We ran B2GP-PLYP-D3(BJ)//ωB97X-D3(BJ) on gaseous ZrI2 (name: zirconium diiodide) (remark: not checked against measurements; a ground state's spin is unsure; probably a little low, as the bonds to iodine come out too short) and found that its anion VDE is 1.57 eV.
We ran CCSD(T)//ωB97X-D3(BJ) on gaseous CrI (name: chromium monoiodide) (remark: not checked against measurements; a ground state's spin is unsure; probably a little low, as the bonds to iodine come out too short) and found that its anion VDE is 1.48 eV.
When gaseous InH3(NHMe2) (name: (dimethylamine)trihydridoindium) is calculated with B2GP-PLYP-D3(BJ)//ωB97X-D3(BJ) (remark: not checked against measurements; the ion is at best metastable), the anion vertical detachment energy (anion consists of loosely bound fragments) is 1.39 eV.
When gaseous PtOBr (name: bromooxoplatinum) is calculated with r2SCAN-D4//ωB97X-D3(BJ) (remark: not checked against measurements), the anion VDE is 3.77 eV.
When gaseous CCl4 (name: carbon tetrachloride) is calculated with CCSD(T)//ωB97X-D3(BJ) (remark: not checked against measurements; spin-contaminated), the VDE (anion optimizes to a highly stretched structure) is 2.87 eV.
We ran PBE0-D3(BJ)//ωB97X-D3(BJ) on gaseous MoCpF2 (name: (cyclopentadienyl)difluoromolybdenum) (remark: not checked against measurements) and found that its anion VDE is 1.34 eV.
When gaseous PbOF2 (name: difluorooxolead) is calculated with PBE0-D3(BJ)//ωB97X-D3(BJ) (remark: not checked against measurements; not a one-electron transition, so may not be a spectrum's first strong band), the anion VDE is 4.49 eV.
We ran CCSD(T)//ωB97X-D3(BJ) on gaseous SiHFCl2 (name: dichlorofluorosilane) (remark: not checked against measurements) and found that its anion VDE is 2.56 eV.
When gaseous Zr(OiPr)2 (name: diisopropoxozirconium) is calculated with r2SCAN-D4//ωB97X-D3(BJ) (remark: not checked against measurements), the anion VDE is 0.57 eV.
We ran CCSD(T)//ωB97X-D3(BJ) on gaseous RuOCl2 (name: dichlorooxoruthenium) (remark: not checked against measurements) and found that its anion VDE is 3.13 eV.
When gaseous CH2NH2 (name: aminomethyl radical) is calculated with PBE0-D3(BJ)//ωB97X-D3(BJ) (remark: not checked against measurements; the ion is at best metastable), the anion VDE is 0.19 eV.
When gaseous WCp(NO) (name: (cyclopentadienyl)(nitrosyl)tungsten) is calculated with B2GP-PLYP-D3(BJ)//ωB97X-D3(BJ) (remark: not checked against measurements; spin-contaminated), the anion VDE is 1.67 eV.
We ran CCSD(T)//ωB97X-D3(BJ) on gaseous VO2F (name: fluorodioxovanadium) (remark: not checked against measurements; a large triples correction) and found that its anion VDE is 2.75 eV.
We ran B2GP-PLYP-D3(BJ)//ωB97X-D3(BJ) on gaseous RhCp(py) (name: (cyclopentadienyl)(pyridine)rhodium) (remark: not checked against measurements; lacks the spin-orbit correction) and found that its anion vertical detachment energy (after anion rearrangement) is 1.92 eV.
When gaseous CrOCl3 (name: trichlorooxochromium) is calculated with B2GP-PLYP-D3(BJ)//ωB97X-D3(BJ) (remark: not checked against measurements; the double hybrid and the other functionals disagree; spin-contaminated; an electronic state is unsure), the anion VDE is 5.76 eV.
We ran B2GP-PLYP-D3(BJ)//ωB97X-D3(BJ) on gaseous CrO2(NH2)2 (name: diamidodioxochromium) (remark: not checked against measurements; the double hybrid and the other functionals disagree; spin-contaminated) and found that its anion VDE is 1.40 eV.